Calculated properties

Calculations on glassy InSnHfOx (In:Sn:Hf = 44:29:27) with r2SCAN+rVV10 (remark: a learned potential made the glass) yield a density (d) of 7.534 g/cm3, an E of 126 GPa, a mean coordination of the cations of 5.93, an average bond distance of 2.116 Å and a formation energy per atom (E_form) of -2.33 eV per atom. Calculations on glassy hafnium aluminum oxide (Al/(Hf+Al) = 0.06) with r2SCAN+rVV10 (remark: a learned potential made the glass) yield a density (d) of 9.232 g/cm3, an E of 159 GPa, a mean coordination of the cations of 6.38, an average bond distance of 2.098 Å and a formation energy per atom (E_form) of -3.70 eV per atom. Calculations on glassy Hf-Al-Zr-O-N (cation ratio Hf:Al:Zr = 67:28:5, N/(N+O) = 0.31) with r2SCAN+rVV10 (remark: a learned potential made the glass) yield a density (d) of 8.152 g/cm3, an E of 176 GPa, a mean coordination of the cations of 5.57, an average bond distance of 2.065 Å and a formation energy per atom (E_form) of -2.93 eV per atom. With r2SCAN+rVV10, we obtain for glassy SiNaPGeOx (Si:Na:P:Ge = 59:21:13:7) (remark: a learned potential made the glass) a density (d) of 2.432 g/cm3, an E of 51.4 GPa, a mean coordination of the cations of 4.19, an average bond distance of 1.808 Å and a formation energy per atom (E_form) of -2.70 eV per atom. With r2SCAN+rVV10, we obtain for glassy Ge–Te–Se–S (28 at.% Ge, 22 at.% Te, 7 at.% Se and 43 at.% S) (remark: a learned potential made the glass) a density (d) of 3.734 g/cm3, an E of 16.9 GPa, a ⟨CN⟩ of 2.57, an average bond distance of 2.357 Å and a formation energy per atom (E_form) of -0.185 eV per atom. With r2SCAN+rVV10, we obtain for glassy AlSiLaOx (Al:Si:La = 43:31:26) (remark: a learned potential made the glass) a density (d) of 3.890 g/cm3, an E of 87.4 GPa, a mean coordination of the cations of 4.99, an average bond distance of 2.035 Å and a formation energy per atom (E_form) of -3.31 eV per atom. Calculations on glassy ZrLuYLaOx (Zr:Lu:Y:La = 60:20:11:9) with r2SCAN+rVV10 (remark: a learned potential made the glass) yield a density (d) of 6.258 g/cm3, an E of 123 GPa, a mean coordination of the cations of 6.40, an average bond distance of 2.204 Å and a formation energy per atom (E_form) of -3.72 eV per atom. Calculations on glassy ZnGaSnOx (Zn:Ga:Sn = 48:38:14) with r2SCAN+rVV10 (remark: a learned potential made the glass) yield a density (d) of 5.685 g/cm3, an E of 107 GPa, a mean coordination of the cations of 4.61, an average bond distance of 1.965 Å and a formation energy per atom (E_form) of -1.78 eV per atom. Calculations on amorphous Al76Hf12Si12 oxide with r2SCAN+rVV10 (remark: a learned potential made the glass) yield a density (d) of 4.071 g/cm3, an E of 147 GPa, a mean coordination of the cations of 4.82, an average bond distance of 1.846 Å and a formation energy per atom (E_form) of -3.25 eV per atom. With r2SCAN+rVV10, we obtain for glassy YZrTaOx (Y:Zr:Ta = 68:18:14) (remark: a learned potential made the glass) a density (d) of 5.733 g/cm3, an E of 112 GPa, a mean coordination of the cations of 6.31, an average bond distance of 2.222 Å and a formation energy per atom (E_form) of -3.70 eV per atom. With r2SCAN+rVV10, we obtain for amorphous Ge39As24Te37 (remark: a learned potential made the glass) a density (d) of 5.330 g/cm3, an E of 29.9 GPa, a ⟨CN⟩ of 3.02, an average bond distance of 2.602 Å and a formation energy per atom (E_form) of 0.0838 eV per atom. Calculations on amorphous Zr62Ta24Hf14 oxide with r2SCAN+rVV10 (remark: a learned potential made the glass) yield a density (d) of 6.802 g/cm3, an E of 121 GPa, a mean coordination of the cations of 6.41, an average bond distance of 2.098 Å and a formation energy per atom (E_form) of -3.50 eV per atom.